Relaxed structures from a DFT study of an ordered monolayer of the carboxylic acid C11H5F17O2 (R-COOH → RCOO* + ½ H2, R = 1H,1H,2H,2H-perfluorodecyl) on bare Re(0001)

They can include metastable forms, forms that only their symmetry keeps from distorting, and reference structures, such as a clean host or a free molecule. Many lattices were held, and may come from another functional. Learned potentials proposed many of the starting structures, and made any amorphous part.

A slab (11 C, 17 F, 4 H, 2 O and 16 Re atoms), relaxed in rev-vdW-DF2 with the first 8 atoms held:
50
Lattice="2.7515 4.7658 0 -5.503 0 0 0 0 42" pbc="T T F"
Re -2.751 1.589 1
Re 0 1.589 1
Re -1.376 3.971 1
Re 1.376 3.971 1
Re -4.127 0.794 3.226
Re -1.376 0.794 3.226
Re -2.751 3.177 3.226
Re 0 3.177 3.226
Re -2.76 1.593 5.516
Re 0.014 1.579 5.525
Re -1.39 3.979 5.55
Re 1.39 3.964 5.525
Re -1.389 0.802 7.588
Re 0.021 3.164 7.582
Re -4.122 0.78 7.707
Re -2.74 3.18 7.706
O -4.149 0.519 9.839
O -2.558 3.339 9.83
C -1.915 4.274 10.424
H -2.728 0.652 11.919
C -1.716 4.102 11.908
H -1.262 3.104 12.038
H -2.704 4.043 12.395
C -3.594 0.414 12.557
H -4.158 1.346 12.713
F 0.512 3.592 13.679
C -0.339 4.669 13.891
F -1.155 1.248 14.048
F -1.394 4.208 14.647
C -2.313 0.956 14.736
F -3.084 2.079 14.783
F 1.553 4.169 16.138
C -1.951 0.535 16.204
F -0.004 1.893 16.388
F -3.114 0.266 16.866
C -1.169 1.606 17.04
F -1.936 2.726 17.108
F -0.043 0.046 18.445
C -0.826 1.155 18.51
F 1.096 2.542 18.737
F -1.992 0.847 19.152
C -0.072 2.227 19.371
F -0.848 3.341 19.458
F -4.418 0.685 20.776
C 0.27 1.771 20.831
F -3.359 3.246 21.122
F -0.883 1.441 21.485
C 1.001 2.833 21.714
F 0.212 3.9 21.951
F -4.189 2.256 22.897

A slab (11 C, 17 F, 4 H, 2 O and 16 Re atoms), relaxed in rev-vdW-DF2 with the first 8 atoms held:
50
Lattice="2.7515 4.7658 0 -5.503 0 0 0 0 42" pbc="T T F"
Re -2.751 1.589 1
Re 0 1.589 1
Re -1.376 3.971 1
Re 1.376 3.971 1
Re -4.127 0.794 3.226
Re -1.376 0.794 3.226
Re -2.751 3.177 3.226
Re 0 3.177 3.226
Re -2.747 1.59 5.513
Re -0.02 1.576 5.527
Re -1.394 3.961 5.524
Re 1.384 3.976 5.547
Re -4.114 0.8 7.583
Re -0.025 3.163 7.583
Re -1.381 0.777 7.711
Re -2.769 3.177 7.7
O -2.908 3.356 9.815
O -1.241 0.579 9.854
C 2.097 4.364 10.427
H -3.333 2.216 11.933
C 2.269 4.392 11.926
H -2.157 4.567 12.108
H -1.034 0.473 12.353
C -3.649 3.058 12.571
H 0.762 3.011 12.701
F -1.61 2.74 13.734
C -2.975 2.904 13.919
F -3.173 0.555 14.047
F -3.147 4.046 14.668
C -3.491 1.695 14.754
F 0.655 1.802 14.812
F -1.579 1.444 16.127
C -2.93 1.569 16.214
F -0.435 3.976 16.387
F -3.236 2.718 16.885
C -3.489 0.366 17.051
F -4.839 0.5 17.131
F -1.57 0.129 18.442
C -2.919 0.274 18.516
F -0.444 2.685 18.73
F -3.211 1.439 19.166
C -0.735 3.856 19.374
F -2.084 3.992 19.466
F 1.185 3.595 20.765
C -0.162 3.771 20.83
F -0.512 1.41 21.111
F -3.188 0.166 21.495
C -0.72 2.605 21.709
F -2.037 2.76 21.951
F -0.061 2.615 22.89

A slab (11 C, 17 F, 4 H, 2 O and 16 Re atoms), relaxed in rev-vdW-DF2 with the first 8 atoms held:
50
Lattice="-2.7515 -4.7658 0 4.1273 -2.3829 0 0 0 42" pbc="T T F"
Re 1.376 -5.56 1
Re 0 -3.177 1
Re 2.751 -3.177 1
Re 1.376 -0.794 1
Re -1.376 -3.971 3.226
Re 1.376 -3.971 3.226
Re 0 -1.589 3.226
Re 2.752 -1.589 3.226
Re 1.379 -5.561 5.52
Re -1.403 -5.543 5.549
Re -0.023 -3.163 5.514
Re 2.756 -3.179 5.523
Re 1.371 -3.968 7.588
Re 2.739 -1.581 7.573
Re -1.378 -3.969 7.718
Re -0.001 -1.582 7.72
O -1.482 -4.18 9.84
O 0.082 -1.345 9.849
C -2.158 -5.094 10.431
C -2.384 -4.904 11.908
H 1.261 -6.299 12.023
H 2.743 -3.82 11.966
H -1.404 -4.814 12.405
H 0.087 -2.171 12.642
C -0.48 -1.232 12.56
F 2.355 -2.081 13.818
C 3.225 -3.16 13.942
F 1.33 -4.553 14.15
F 0.187 -0.334 14.655
C 2.51 -4.252 14.79
F -0.826 -2.983 14.771
C 2.214 -3.857 16.281
F 1.512 -2.689 16.268
F 0.2 -5.106 16.545
F -0.722 -1.272 16.915
C 1.424 -4.921 17.117
F -2.008 -3.706 17.06
C 1.241 -4.537 18.635
F 0.773 -3.257 18.71
F -0.992 -5.328 18.907
F 2.459 -4.6 19.242
F 3.412 -1.995 19.266
C 0.258 -5.468 19.428
C 0.175 -5.171 20.965
F -0.198 -3.872 21.14
F 0.662 -1.177 21.255
F 1.393 -5.367 21.543
F 2.28 -2.587 21.726
C 1.908 -1.29 21.755
F -0.854 -5.638 23.042

A slab (11 C, 17 F, 4 H, 2 O and 16 Re atoms), relaxed in rev-vdW-DF2 with the first 8 atoms held:
50
Lattice="-2.7515 -4.7658 0 4.1273 -2.3829 0 0 0 42" pbc="T T F"
Re 1.376 -5.56 1
Re 0 -3.177 1
Re 2.751 -3.177 1
Re 1.376 -0.794 1
Re -1.376 -3.971 3.226
Re 1.376 -3.971 3.226
Re 0 -1.589 3.226
Re 2.752 -1.589 3.226
Re 1.35 -5.559 5.535
Re -0.036 -3.177 5.513
Re 2.733 -3.159 5.506
Re -1.379 -5.538 5.562
Re 1.368 -3.964 7.588
Re -0.035 -1.579 7.585
Re -1.38 -3.946 7.72
Re 2.717 -1.596 7.706
O -1.212 -4.154 9.849
O 2.492 -1.441 9.829
C -0.694 -5.166 10.434
C -0.537 -5.11 11.933
H 0.496 -4.761 12.125
H 2.598 -2.482 12.086
H -1.219 -4.352 12.344
H 0.942 -2.004 12.546
C 2.003 -1.709 12.597
F 1.028 -6.152 14.133
C 2.422 -1.654 14.053
F 2.942 -3.948 14.234
F 0.847 -3.325 14.621
F -0.984 -5.399 14.697
C 2.157 -2.985 14.823
C 2.426 -2.949 16.367
F -1.325 -2.909 16.543
F 3.739 -2.64 16.561
F 1.651 -1.964 16.898
F 0.775 -4.532 17.032
C 2.111 -4.279 17.138
C 2.499 -4.242 18.666
F -0.27 -1.867 18.757
F -1.739 -4.215 18.888
F 2.026 -3.092 19.224
C 1.961 -5.455 19.498
F 0.598 -5.435 19.493
F -0.342 -3.296 21.03
C -1.689 -3.102 20.993
F 0.612 -0.672 21.284
F 2.142 -4.298 21.596
C -2.339 -4.23 21.856
F 0.463 -6.409 22.01
F -1.759 -4.228 23.077

A slab (11 C, 17 F, 4 H, 2 O and 20 Re atoms), relaxed in rev-vdW-DF2 with the first 10 atoms held:
54
Lattice="-5.503 -4.7658 0 4.1273 -2.3829 0 0 0 42" pbc="T T F"
Re -1.376 -5.56 1
Re -2.752 -3.177 1
Re 0 -3.177 1
Re 2.751 -3.177 1
Re 1.376 -0.794 1
Re -4.127 -3.971 3.226
Re -1.376 -3.971 3.226
Re 1.376 -3.971 3.226
Re 0 -1.589 3.226
Re 2.752 -1.589 3.226
Re -1.388 -5.56 5.535
Re -0.021 -3.188 5.519
Re 2.738 -3.19 5.504
Re 1.354 -0.795 5.529
Re -2.77 -3.209 5.576
Re 1.355 -3.943 7.592
Re -0.015 -1.584 7.616
Re 2.74 -1.614 7.601
Re -4.145 -3.993 7.728
Re -1.383 -3.966 7.718
O -3.887 -3.886 9.832
O -1.626 -3.79 9.844
C -2.764 -3.753 10.43
H 0.879 -3.702 11.425
H -1.512 -1.648 11.704
C -2.792 -3.414 11.895
C 1.595 -4.28 12.037
H -3.777 -3.677 12.307
H -2.011 -3.977 12.426
F 0.877 -1.59 13.123
F 3.022 -2.114 13.255
C 1.424 -3.87 13.485
C 1.785 -2.378 13.787
F 0.109 -4.064 13.866
F -1.93 -2.286 14.295
F -4.304 -4.477 15.049
F -2.144 -4.967 15.123
C 1.799 -2.002 15.313
C -3.368 -5.269 15.646
F 0.57 -2.29 15.826
F 2.731 -2.785 15.927
F 0.442 -5.002 16.837
C -3.321 -4.957 17.189
F -1.611 -3.29 17.221
C -2.919 -3.486 17.556
F -4.547 -5.214 17.733
F -2.403 -5.786 17.757
F 1.547 -3.217 18.705
C -3.095 -3.143 19.082
F -0.286 -5.303 19.335
C 1.815 -4.25 19.537
F -0.981 -2.084 19.554
F -2.677 -4.183 19.858
F 1.418 -3.918 20.786

A slab (11 C, 17 F, 4 H, 2 O and 20 Re atoms), relaxed in rev-vdW-DF2 with the first 10 atoms held:
54
Lattice="-5.503 -4.7658 0 4.1273 -2.3829 0 0 0 42" pbc="T T F"
Re -1.376 -5.56 1
Re -2.752 -3.177 1
Re 0 -3.177 1
Re 2.751 -3.177 1
Re 1.376 -0.794 1
Re -4.127 -3.971 3.226
Re -1.376 -3.971 3.226
Re 1.376 -3.971 3.226
Re 0 -1.589 3.226
Re 2.752 -1.589 3.226
Re -1.387 -5.561 5.534
Re -0.021 -3.188 5.52
Re 2.738 -3.19 5.505
Re 1.354 -0.795 5.527
Re -2.77 -3.21 5.577
Re 1.355 -3.943 7.594
Re -0.014 -1.584 7.616
Re 2.739 -1.612 7.602
Re -4.145 -3.991 7.728
Re -1.382 -3.967 7.716
O -3.883 -3.874 9.828
O -1.623 -3.787 9.838
C -2.761 -3.734 10.423
H 0.817 -3.671 11.381
H -1.558 -1.567 11.616
C -2.786 -3.363 11.878
C 1.565 -4.219 11.982
H -3.762 -3.637 12.303
H -1.989 -3.893 12.418
F 0.824 -1.53 13.075
F 2.982 -2.008 13.154
C 1.424 -3.797 13.43
C 1.764 -2.297 13.716
F 0.123 -4.01 13.847
F -1.896 -2.196 14.224
F -4.299 -4.4 14.976
F -2.138 -4.886 15.067
C 1.808 -1.925 15.243
C -3.366 -5.192 15.579
F 2.762 -2.701 15.832
F 0.594 -2.228 15.783
F 0.518 -4.922 16.753
C -3.334 -4.887 17.123
F -1.573 -3.276 17.214
C -2.898 -3.428 17.501
F -2.446 -5.74 17.703
F -4.572 -5.114 17.651
F 1.592 -3.167 18.681
C -3.118 -3.081 19.019
F -0.31 -5.202 19.226
C 1.811 -4.213 19.509
F -0.992 -2.08 19.564
F -2.76 -4.135 19.807
F 1.385 -3.884 20.749

A slab (11 C, 17 F, 4 H, 2 O and 20 Re atoms), relaxed in rev-vdW-DF2 with the first 10 atoms held:
54
Lattice="-5.503 -4.7658 0 4.1273 -2.3829 0 0 0 42" pbc="T T F"
Re -1.376 -5.56 1
Re -2.752 -3.177 1
Re 0 -3.177 1
Re 2.751 -3.177 1
Re 1.376 -0.794 1
Re -4.127 -3.971 3.226
Re -1.376 -3.971 3.226
Re 1.376 -3.971 3.226
Re 0 -1.589 3.226
Re 2.752 -1.589 3.226
Re -1.389 -5.565 5.52
Re -2.756 -3.198 5.526
Re 2.745 -3.197 5.515
Re 1.355 -0.811 5.514
Re -0.035 -3.181 5.584
Re -4.119 -3.984 7.604
Re 1.366 -3.98 7.588
Re 2.745 -1.607 7.599
Re 0 -1.577 7.723
Re -1.399 -4.015 7.761
O -0.022 -1.86 9.825
O -1.078 -3.857 9.887
C -0.457 -2.89 10.448
H 1.619 -1.739 11.67
C -0.155 -2.974 11.926
H 0.303 -3.961 12.117
H 0.219 -0.868 12.313
C 0.76 -1.824 12.356
H -1.102 -2.969 12.492
F -2.188 -5.547 13.418
C 1.31 -2.009 13.75
F 2.1 -3.15 13.797
F -4.016 -4.418 13.933
C -3.317 -5.562 14.203
F 0.304 -2.182 14.672
F -0.658 -4.81 15.506
F -2.234 -3.255 15.563
C -2.908 -5.545 15.717
F 3.093 -2.008 16.036
C -1.838 -4.452 16.086
F -4.031 -5.321 16.457
F 0.686 -3.608 17.394
F -0.85 -2.015 17.524
C -1.597 -4.28 17.63
C -0.479 -3.239 17.999
F -1.251 -5.5 18.134
F -2.756 -3.876 18.221
F 2.069 -2.331 19.284
C -0.203 -3.097 19.536
F 0.525 -0.8 19.567
C 0.904 -2.05 19.904
F 0.188 -4.303 20.035
F -1.344 -2.711 20.175
F 1.102 -2.098 21.241

A slab (20 Re atoms), relaxed in rev-vdW-DF2 with the first 10 atoms held:
20
Lattice="-5.503 -4.7658 0 4.1273 -2.3829 0 0 0 42" pbc="T T F"
Re -1.376 -5.56 1
Re -2.752 -3.177 1
Re 0 -3.177 1
Re 2.751 -3.177 1
Re 1.376 -0.794 1
Re -4.127 -3.971 3.226
Re -1.376 -3.971 3.226
Re 1.376 -3.971 3.226
Re 0 -1.589 3.226
Re 2.752 -1.589 3.226
Re -1.404 -5.576 5.537
Re -2.78 -3.193 5.537
Re -0.028 -3.193 5.537
Re 2.723 -3.193 5.537
Re 1.347 -0.81 5.537
Re -4.149 -3.985 7.647
Re -1.397 -3.985 7.647
Re 1.355 -3.985 7.647
Re -0.021 -1.602 7.647
Re 2.73 -1.602 7.647

A slab (11 C, 17 F, 4 H, 2 O and 24 Re atoms), relaxed in rev-vdW-DF2 with the first 12 atoms held:
58
Lattice="-6.8788 2.3829 0 -2.7515 -4.7658 0 0 0 42" pbc="T T F"
Re -5.503 -3.177 1
Re -2.752 -3.177 1
Re -6.879 -0.794 1
Re -4.127 -0.794 1
Re -1.376 -0.794 1
Re -5.503 1.589 1
Re -4.127 -3.971 3.226
Re -8.255 -1.589 3.226
Re -5.503 -1.589 3.226
Re -2.752 -1.589 3.226
Re -6.879 0.794 3.226
Re -4.127 0.794 3.226
Re -5.483 -3.154 5.531
Re -2.727 -3.155 5.532
Re -6.85 -0.791 5.528
Re -1.364 -0.79 5.516
Re -5.487 1.595 5.509
Re -4.109 -0.801 5.575
Re -4.115 -3.995 7.596
Re -8.251 -1.585 7.613
Re -6.851 0.805 7.619
Re -4.117 0.813 7.608
Re -5.495 -1.583 7.731
Re -2.726 -1.586 7.741
O -5.258 -1.738 9.86
O -2.995 -1.657 9.858
C -4.12 -1.885 10.425
H -1.686 0.443 10.533
F -6.94 1.162 11.084
F -8.616 -1.678 11.355
C -4.135 -4.073 11.568
C -4.099 -2.533 11.786
C -0.065 -0.034 11.792
H -2.142 0.226 12.216
H -3.196 -2.229 12.332
H -4.987 -2.221 12.351
F -4.908 0.48 12.74
C -6.717 1.965 13.289
F -7.175 -2.292 13.594
F -0.79 -1.354 13.605
C -5.293 1.422 13.659
F -2.812 -4.073 14.068
F -3.652 -1.006 14.682
F -5.54 -3.76 15.046
C -5.18 0.777 15.089
F -6.104 -0.219 15.205
C -3.781 0.144 15.413
F -5.439 1.748 16.017
F -1.381 -0.938 16.422
F -2.919 -2.492 16.831
C -3.593 -0.204 16.938
C -2.463 -1.258 17.191
F -4.76 -0.702 17.44
F -3.284 0.947 17.604
C -1.969 -1.349 18.672
F -8.018 -0.028 18.786
F -1.291 -0.236 19.024
F -3.015 -1.518 19.511

A slab (24 Re atoms), relaxed in rev-vdW-DF2 with the first 12 atoms held:
24
Lattice="-6.8788 2.3829 0 -2.7515 -4.7658 0 0 0 42" pbc="T T F"
Re -5.503 -3.177 1
Re -2.752 -3.177 1
Re -6.879 -0.794 1
Re -4.127 -0.794 1
Re -1.376 -0.794 1
Re -5.503 1.589 1
Re -4.127 -3.971 3.226
Re -8.254 -1.589 3.226
Re -5.503 -1.589 3.226
Re -2.751 -1.589 3.226
Re -6.879 0.794 3.226
Re -4.127 0.794 3.226
Re -5.481 -3.174 5.536
Re -2.729 -3.174 5.535
Re -6.857 -0.791 5.535
Re -4.105 -0.791 5.536
Re -1.354 -0.791 5.536
Re -5.482 1.592 5.536
Re -4.113 -3.967 7.642
Re -8.24 -1.585 7.644
Re -5.49 -1.584 7.643
Re -2.737 -1.585 7.644
Re -6.864 0.798 7.644
Re -4.112 0.798 7.643

A slab (11 C, 17 F, 4 H, 2 O and 24 Re atoms), relaxed in rev-vdW-DF2 with the first 12 atoms held:
58
Lattice="-4.1273 -7.1486 0 4.1273 -2.3829 0 0 0 42" pbc="T T F"
Re 0 -7.943 1
Re -1.376 -5.56 1
Re 1.376 -5.56 1
Re 0 -3.177 1
Re 2.751 -3.177 1
Re 1.376 -0.794 1
Re -2.751 -6.354 3.226
Re 0 -6.354 3.226
Re -1.376 -3.971 3.226
Re 1.376 -3.972 3.226
Re 0 -1.589 3.226
Re 2.752 -1.589 3.226
Re -2.767 -7.93 5.522
Re -1.403 -5.565 5.546
Re 1.341 -5.557 5.531
Re -0.016 -3.167 5.517
Re 2.735 -3.171 5.513
Re -0.003 -7.925 5.571
Re -1.364 -3.959 7.596
Re 1.368 -3.957 7.624
Re -0.035 -1.588 7.625
Re 2.71 -1.584 7.6
Re -2.782 -6.364 7.73
Re 0.003 -6.333 7.736
O -2.849 -6.123 9.844
O 0.169 -6.536 9.858
C 0.877 -7.439 10.423
H -0.866 -4.378 10.7
F 1.835 -4.407 11.158
F -0.081 -2.179 11.27
C -1.313 -4.152 11.685
C -2.719 -4.8 11.811
C -1.256 -2.642 11.831
H -2.613 -5.765 12.324
H 0.713 -6.551 12.378
H -0.626 -4.582 12.426
F 2.74 -2.231 12.631
C 2.828 -4.509 13.316
F 0.577 -0.666 13.269
C 3.362 -3.05 13.529
F 1.531 -4.588 13.759
F -0.55 -2.961 14.097
F -0.871 -7.337 14.258
F -3.098 -5.882 14.922
C 3.167 -2.459 14.979
C -0.309 -8.185 15.174
F 1.836 -2.359 15.24
F -0.486 -5.279 15.855
F -0.404 -0.934 15.883
F 1.464 -6.15 16.442
C -0.482 -7.553 16.603
C 0.132 -6.112 16.738
F -1.811 -7.481 16.895
F 0.121 -8.359 17.523
F 0.456 -4.192 18.079
C 0.002 -5.465 18.158
F -1.282 -5.443 18.57
F 0.74 -6.132 19.068

A slab (11 C, 17 F, 4 H, 2 O and 24 Re atoms), relaxed in rev-vdW-DF2 with the first 12 atoms held:
58
Lattice="-6.8788 2.3829 0 -2.7515 -4.7658 0 0 0 42" pbc="T T F"
Re -5.503 -3.177 1
Re -2.752 -3.177 1
Re -6.879 -0.794 1
Re -4.127 -0.794 1
Re -1.376 -0.794 1
Re -5.503 1.589 1
Re -4.127 -3.971 3.226
Re -8.255 -1.589 3.226
Re -5.503 -1.589 3.226
Re -2.752 -1.589 3.226
Re -6.879 0.794 3.226
Re -4.127 0.794 3.226
Re -5.475 -3.169 5.518
Re -2.733 -3.157 5.536
Re -6.85 -0.775 5.527
Re -4.102 -0.788 5.533
Re -5.485 1.599 5.516
Re -1.352 -0.798 5.573
Re -4.118 -3.941 7.631
Re -8.23 -1.587 7.602
Re -5.497 -1.581 7.618
Re -4.113 0.808 7.604
Re -2.749 -1.578 7.7
Re -6.842 0.804 7.713
H -3.915 -3.534 9.733
O -2.505 -1.673 9.846
O -7.107 0.886 9.81
C -1.417 -0.965 9.921
H -3.648 0.788 10.277
C -1.494 0.444 10.483
F -5.421 -1.586 10.777
C -2.862 0.8 11.058
H -3.447 -4.232 11.239
F -7.918 -2.211 11.543
C -5.599 -2.597 11.713
H -3.153 0.053 11.812
C -6.922 -2.288 12.482
F -7.024 0.092 12.541
F -4.543 -2.505 12.595
F -4.429 1.41 13.304
C -6.968 -0.994 13.367
F -2.421 -3.835 13.709
F -2.134 -1.174 13.891
F -5.839 -0.908 14.125
C -8.195 -0.977 14.359
C -1.652 -1.932 14.923
F -7.906 -1.811 15.398
F -7.378 1.014 15.39
F -3.857 -2.51 15.602
F -3.412 0.329 15.615
C -2.717 -1.927 16.08
C -3.074 -0.506 16.639
F -2.242 -2.666 17.124
F -5.419 -0.859 17.075
F -1.976 -0.006 17.278
C -4.262 -0.482 17.661
F -4.401 0.785 18.113
F -4.016 -1.296 18.71

A slab (11 C, 17 F, 4 H, 2 O and 24 Re atoms), relaxed in rev-vdW-DF2 with the first 12 atoms held:
58
Lattice="-4.1273 -7.1486 0 4.1273 -2.3829 0 0 0 42" pbc="T T F"
Re 0 -7.943 1
Re -1.376 -5.56 1
Re 1.376 -5.56 1
Re 0 -3.177 1
Re 2.751 -3.177 1
Re 1.376 -0.794 1
Re -2.751 -6.354 3.226
Re 0 -6.354 3.226
Re -1.376 -3.971 3.226
Re 1.376 -3.972 3.226
Re 0 -1.589 3.226
Re 2.752 -1.589 3.226
Re -0.02 -7.915 5.532
Re -1.386 -5.534 5.543
Re -0.019 -3.169 5.52
Re 2.737 -3.165 5.513
Re 1.357 -0.785 5.517
Re 1.358 -5.568 5.573
Re -2.757 -6.369 7.597
Re 1.351 -3.935 7.6
Re -0.018 -1.557 7.627
Re 2.734 -1.59 7.624
Re -0.02 -6.368 7.744
Re -1.383 -3.938 7.729
O -1.623 -3.966 9.837
O 0.244 -6.401 9.859
C 1.385 -6.52 10.43
H -2.6 -6.683 11.084
H -0.111 -8.558 11.58
C -3.169 -6.106 11.835
C 1.411 -7.011 11.852
H -1.693 -4.535 12.241
F 1.217 -1.831 12.386
H 0.726 -6.417 12.475
F 3.395 -3.364 13.003
C -2.932 -6.746 13.186
C 0.598 -1.039 13.321
F -1.567 -6.838 13.422
F 0.722 -3.967 13.999
F 0.673 -8.347 14.187
F -1.208 -3.073 14.606
C 0.745 -1.693 14.743
C 0.124 -3.132 14.901
F 2.074 -1.764 15.036
F 0.257 -6.015 15.654
F 0.139 -0.879 15.652
F -1.672 -5.112 16.262
C 0.286 -3.736 16.351
C -0.338 -5.166 16.541
F 1.617 -3.811 16.638
F -0.305 -2.893 17.244
F -0.359 -8.067 17.29
C -0.172 -5.764 17.983
F -2.171 -7.104 18.073
C -0.827 -7.174 18.187
F 1.155 -5.888 18.265
F -0.736 -4.928 18.9
F -0.522 -7.606 19.431
